DFT results

Crystal, Space group, Case, Theory, Remark, Substitution energy E_sub [eV]
NiAs-type TiS, -, "Ta atom occupying a Ti lattice site (TaTi), 1-in-18 replacement", mBEEF, doubtful: it includes the strain energy of another functional's geometry, 1.5
Ni3In, P63/mmc, "Ta substituting for In, 1 in 6", HSE06 hybrid DFT, doubtful: it includes the strain energy of another functional's geometry, -0.3